The cell's unreacted O-H bonds (3, held in place) around the step O-H* + SiMe3(NMe2) → O-SiMe3* + HNMe2 on Si(100)-(2×1), with one OH and one H on each dimer, and every OH on the same side of the row (1.2 nm² cell) was studied in PBEsol Born charges (remark: not checked against measurements; the product may have lower forms; rough, from few k-points), where its total infrared stretching intensity after the reaction step, polarised perpendicular to the surface equals 48 km/mol.
Within HSE06 on r2SCAN+rVV10 geometries, a free-standing (110) slab of tetragonal (P42/nmc) Hf0.5Zr0.5O2 with 4 cation layers (indexed on a 3.6 × 3.6 × 5.2 Å cell, Hf and Zr in alternate planes, in-plane lattice relaxed, with areas as cut, bare, held to its symmetry) (remark: not checked against measurements; keeps its phase only while its symmetry is held; the k-mesh can miss a band edge) is found to have an ionisation energy I (mean of top and bottom faces) of 8.36 eV, an E_vac − E_CBM averaged over both faces of 3.78 eV and a calculated band gap (counting any surface states) of 4.58 eV.
Within r2SCAN + T-matrix and Boltzmann transport, indium-site copper in bixbyite indium(III) oxide (indium site of point symmetry S6, charge-neutral, total spin moment 2 μB per defect, defect density 1e20 cm⁻³) (remark: this method missed its lab check; leaves out scattering by the defect's spin or reorientation) is found to have an average inverse relaxation time for phonon-defect scattering at 0.5 THz (force-constant change ΔK only) of 0.0079 ns⁻¹, an average inverse relaxation time for phonon-defect scattering at 1 THz (force-constant change ΔK only) of 0.11 ns⁻¹, an average inverse relaxation time for phonon-defect scattering at 1.5 THz (force-constant change ΔK only) of 0.49 ns⁻¹, an average inverse relaxation time for phonon-defect scattering at 2 THz (force-constant change ΔK only) of 1.6 ns⁻¹, an average inverse relaxation time for phonon-defect scattering at 3 THz (force-constant change ΔK only) of 17 ns⁻¹ and an average inverse relaxation time for phonon-defect scattering at 4 THz (force-constant change ΔK only) of 23 ns⁻¹.
Within B2GP-PLYP-D3(BJ)//ωB97X-D3(BJ), the reaction SiHClBrI(g) + e⁻ → SiHBrI(g) + Cl⁻(g) (remark: not checked against measurements) is found to have a thermochemical reaction threshold ΔE(0 K) of 0.96 eV.
gaseous W(PF3)2 (name: bis(trifluorophosphine)tungsten) was studied in r2SCAN-D4//ωB97X-D3(BJ) (remark: the singlet is spin-contaminated, so the true gap may differ much), where its singlet–triplet electronic energy gap (ES − ET) equals 0.14 eV.
the transition state for the gas-phase abstraction reaction Al(CH3)2Cl + H → Al(CH3)2 + HCl (reaction path with spin multiplicity 2) was studied in ωB97X-D3(BJ), where its magnitude of ν_imag equals 276 cm^-1, its r(Al–H) for the extra bond linking the two reactants equals 2.20 angstrom, its Al-H Mayer bond order (extra bond between the reactants) equals 0.21, its Hirshfeld group charge Q of the atoms originating from the first reactant equals -0.08 e and its net unpaired spin population on the atoms from the first reactant equals 0.90.
Within r2SCAN, a single interstitial Hf atom in a-Ru50Ta50 (relaxed from the largest voids, site-averaged) (remark: not checked against measurements; a learned potential made the glass) is found to have an E_sol (ref. bulk Hf) of 0.14 eV.
the aqueous cleavage of the B-N bond of B(OH)2-NHBH2 (a cluster model of boron nitride) by F⁻ (1 M etchant, 3 more waters treated explicitly, associative channel) was studied in ωB97M-V/SMD//B3LYP-D4 (remark: this method missed its lab check), where its effective activation Gibbs energy at 25 °C (maximum rise above the lowest preceding minimum, reactants included) equals 114.4 kJ mol⁻¹, its lg(k/s⁻¹) per bond from Eyring theory at 25 °C and c(etchant) = 1 mol/L equals -7.2 and its log k2 (Eyring, per bond, k2 in M⁻¹ s⁻¹, 25 °C, infinite dilution) equals -7.2.
OH adsorbed on bare C54-TiSi2(001) (coverage 0.64 per nm², intact) was studied in RPBE (remark: the thin slab distorts; the surface is metastable, as it has a lower form), where its closest bonding distance of adsorbate O to surface Ti equals 1.85 angstrom.
Within ωB97M-V//ωB97X-D3(BJ), the gas-phase dissociation Cu(NH2)(acac)⁺ → Cu(NH2) + acac⁺ (rearranged) (acac: acetylacetonato) (remark: not checked against measurements; a ground state's spin is unsure; spin-contaminated) is found to have an energy of dissociation at 0 K of 3.50 eV.
Within ωB97M-V/C-PCM//B3LYP-D4, the breaking of the Si-Ge bond in a cluster model of SiGe, Si(GeH3)F2-GeH3, on reaction with HF2⁻ in the aqueous phase (1 M etchant, 3 more waters treated explicitly, associative channel) (remark: this method missed its lab check) is found to have a Gibbs energy change ΔG for forming the prereaction complex from the separated reactants at 25 °C of 26.4 kJ mol⁻¹, a Gibbs free energy at 25 °C of adduct intermediate Int1 referenced to the infinitely separated reactants of 0.6 kJ mol⁻¹, a ΔG(TS2, Si–F formation + H transfer) vs. separated reactants at 25 °C of 32.1 kJ mol⁻¹, a Gibbs free energy change from the separated reactants to the second intermediate, an adduct, at 25 °C of 13.2 kJ mol⁻¹, a TS3 free energy vs. free reactants (Si-Ge bond rupture, 25 °C) of 41.4 kJ mol⁻¹ and a G(Int3) − G(separated reactants) at 25 °C (Int3: bond cleaved, new group on the centre) of 4.6 kJ mol⁻¹.
Chromium in an interstitial position in AlSb (aluminum antimonide) was studied in r2SCAN+rVV10 with HSE06 band edges (remark: a lower state may be missing; the guest may have taken a host atom's site; spin-orbit coupling matters here, and is left out; less sure for a partly filled d or f shell), where its (−1/+1) level relative to the valence band maximum equals 1.57 eV and its (−1/+1) level's depth below the conduction band minimum equals 0.19 eV.
Within PBEsol on rescaled r2SCAN geometries, the Co_Al-O_i pair in Al (aluminum) [No. 225] (108-site cell, d_pair = 3.37 Å, 2 host neighbors in common, CN(O–Al) = 4) (remark: not checked against measurements; takes r2SCAN's k-mesh correction, which is too large for this functional; too high if the lone guest has a lower state with a moment; may not be converged with the k-mesh) is found to have an Eb (positive if bound) of 0.058 eV.
An O atom (of a hydroxyl; neighbours Zn at 2.02 Å (which has 4 O), Zn at 2.27 Å (5 O), In at 2.30 Å (6 O); H at 0.972 Å; 0.97 Å from the defect) at interstitial H (charge -1; as a hydroxyl; nearest metals Zn at 2.5 Å, In at 2.5 Å, Zn at 2.6 Å, Zn at 2.6 Å and In at 2.7 Å) in amorphous In-Ga-Zn oxide (In:Ga:Zn = 1:1:4) was studied in r2SCAN ΔSCF (remark: a learned potential made the glass; it may ionize in a larger cell; metals trap two of the electrons, and in HSE06 such forms are almost never as stable as charge +1; includes a lasting rearrangement of the glass; without the cell's charged background, about 0.2 eV higher per unit of positive charge), where its EB(O 1s) − ⟨EB(O 1s, defect-free film)⟩ equals 0.93 eV.
Within ωB97M-V/SMD//B3LYP-D4, the second intermediate in the aqueous cleavage of the Si-O bond of Si(OH)3-OAl(OH)2(H2O) (a cluster model of a silicate of Al) by HF (3 further explicit waters, etchant at 1 mol/L, associative path; at this point: adduct) is found to have a Si(central)–O(leaving) Wiberg index of 0.78, an intrinsic atomic orbital partial charge on the central silicon atom of 1.92 e, a leaving O atom charge (IAO) of -1.07 e and a bond order (Wiberg) of the new Si–F linkage of 0.48.
The reaction Ru(EtCp)2 → Ru(EtCp)* + EtCp* (Ru(EtCp)2 = bis(ethylcyclopentadienyl)ruthenium) at a full inhibitor layer of acetylacetone (enol) (bound by Hacac → C5H7O2* + ½ H2; 2.7 per nm²) on Co(0001) (clean surface) (surface cell area 1.47 nm², p = 10 Pa) was studied in transition-state theory on rev-vdW-DF2//r2SCAN+rVV10 (remark: not checked against measurements; from a constrained structure, not a true saddle; the final products' energy is unknown; with estimated vibrations), where its log10 of the net rate per site in s⁻¹ at 150 °C, ignoring competing reactions equals -54.0, its log10 of the net rate per site in s⁻¹ at 250 °C, ignoring competing reactions equals -43.9 and its log10 of the net rate per site in s⁻¹ at 350 °C, ignoring competing reactions equals -37.1.
Within PBE0-D3(BJ)//ωB97X-D3(BJ), the SiF(OH)⁺ + OH⁻ channel in the electron-impact ion-pair dissociation of gas-phase SiF(OH)2 (remark: not checked against measurements) is found to have a thermochemical reaction threshold ΔE(0 K) of 11.59 eV.
Within r2SCAN + Kubo-Greenwood on PBEsol geometries, Ru80Si20 with an amorphous structure (liquid-quenched, without atomic vibrations) (remark: this method missed its lab check on glasses; a learned potential made the glass) is found to have a residual dc resistivity of 129 μΩ·cm.
Within harmonic transition-state theory on rev-vdW-DF2, *NbF3 → *NbF2 + *F on NbSi2(10-12) (Si-terminated) (remark: this method missed its lab check on barriers; the surface itself rearranges; no saddle, as the path falls straight to the products) is found to have a 200 °C forward rate constant, log10(k/s⁻¹) of 11.8, a 300 °C forward rate constant, log10(k/s⁻¹) of 11.9, a 400 °C forward rate constant, log10(k/s⁻¹) of 12.0 and a log10 of the reverse rate constant in s⁻¹ at 300 °C, per site at unit coverages of 10.2.
Within RPBE//rev-vdW-DF2, the dissociation of adsorbed CH3C(C)CHC(CH3)CH2O into adsorbed CH3C(C)CHC(CH3)CHO and H on Ru(10-11) (remark: not checked against measurements) is found to have a reaction energy at infinite separation of the adsorbed species of -0.70 eV.
An N atom (in a molecule with no bond to the surface; bonded to 3 H; accepting an H bond from O, donating an H bond to O) of intact adsorbed NH3 on amorphous SiO2 with 4.1 OH per nm² (coverage 0.69 per nm²) was studied in r2SCAN+rVV10 (remark: one small patch, and a learned potential made the glass; the surface is metastable, as it has a lower form), where its length of the shortest nitrogen–hydrogen bond equals 1.01 angstrom, its longest N-H bond distance equals 1.02 angstrom, its hydrogen-bond distance to the H of the donor O–H group equals 1.58 angstrom, its H···O distance as donor D in D–H···O equals 2.10 angstrom and its z − z(top heavy atom of the adsorbate-free surface) equals -0.5 angstrom.
aqueous-phase [TiO(C3H4O4)(H2O)4]2+ (distorted octahedral, singlet, ligand bound by 1 carboxyl O, protonated at carboxyl O ×2; ligand, in any protonation state: malonate) was studied in B3LYP-D4/C-PCM with no outer waters, where its bond distance d(O–H) for the H with the most positive atomic charge equals 0.972 angstrom, its zero point energy EZP equals 476.2 kJ mol⁻¹ and its co-ordination number of the titanium centre equals 6.
The etch step CF4(g) → CF3 (on 1 Ga and 1 N) + F (on 1 Ga) (CF4 breaking its C-F bond) on clean GaN(10-10) (0.99 nm² surface cell) was studied in r2SCAN+rVV10 (remark: charges from the smooth valence density), where its transition-state Bader charge summed over all atoms of the incoming gas equals -0.26 e and its overall Bader (AIM) charge on the atoms of gas-phase origin with the products adsorbed on the surface equals -0.53 e.
Bis(ethylcyclopentadienyl)ruthenium adsorbed on a full inhibitor layer of 3-hexyne (bound by hexyne → C6H9* + ½ H2; 3.3 per nm²) on bare Mo(110) (1.54 nm² cell) was studied in rev-vdW-DF2//r2SCAN+rVV10 (remark: not checked against measurements), where its adsorption energy of the intact molecule, negative when bound equals -0.70 eV.